cesium potassium lithium oxide (CsKLi2O2) in Cm, no. 8 (same cell size and shape as CsKIn2O2) was studied in HSE (remark: without LO-TO splitting), where its highest Γ-point phonon frequency equals 562 cm-1.
Within r²SCAN, fluorite-type AuIn2 (under uniaxial strain of +1.5% in the [110] direction) (remark: without LO-TO splitting) is found to have a highest Γ-point phonon frequency of 120 cm-1.
Within SevenNet-l3i5 (machine-learned potential), intermetallic PdNiIn in P4/nmm, no. 129 (remark: without LO-TO splitting) is found to have a highest Γ-point phonon frequency of 195 cm-1.
molybdenum fluoride (MoF3) in R-3c, no. 167 was studied in GGA-PBEsol (remark: not the ground state; without LO-TO splitting), where its highest Γ-point phonon frequency equals 563 cm-1.